Simulation summary

crystal; symmetry; theory; hole eff. mass (directional harmonic avg.) [m_0]; measured
AlSb; F-43m; LDA; 0.176; hole mass 0.4 m_e (zincblende, 300 K)